HfO2 [Pca21], C on O's site next to Ta on Hf's site, in its lowest form at each charge
functional: HSE06
remark: not checked against measurements
relaxation volume (charge -3, Fermi level at the valence band top): 10.4 Å³
relaxation volume (charge -3, Fermi level at the conduction band bottom): 6.2 Å³
slope of the formation energy with tensile biaxial strain in the (001) plane (charge -3, Fermi level at the valence band top): -118 meV/%
slope of the formation energy with tensile strain under uniaxial stress along [100] (charge -3, Fermi level at the valence band top): -9 meV/%